Computed values

WPt2 (Immm), (110) surface by r2SCAN meta-GGA -> surface energy γ 2.21 J/m2
trigonal Ga₅La₃SiO₁₄ (P3, No. 143), (21̄1̄1) surface by r2SCAN meta-GGA -> surface energy γ 1.09 J/m2
monoclinic Lu₁₀Li₁₀O₁₉ (C2, No. 5), (010) surface by r2SCAN meta-GGA -> surface energy γ 0.82 J/m2
rhombohedral Al₇Te₁₀ (R32, No. 155), (112̄0) surface by r²SCAN+rVV10 -> surface energy γ 0.30 J/m2
rhombohedral Y₃As₅O₁₂ (R3, No. 146), (101̄1) surface by r2SCAN meta-GGA (remark: perhaps lowered by a distortion) -> surface energy γ 0.76 J/m2
hexagonal Pb₃Zr₅O (P6₃/mcm, No. 193), (101̄1) surface by DFT (PBEsol) -> surface energy γ 1.42 J/m2
rhombohedral Al₃FeNbSc (R3m, No. 160), (112̄3) surface by r2SCAN meta-GGA -> surface energy γ 1.80 J/m2
BiAsS3 (P21/c), (010) surface by r²SCAN+rVV10 -> surface energy γ 0.26 J/m2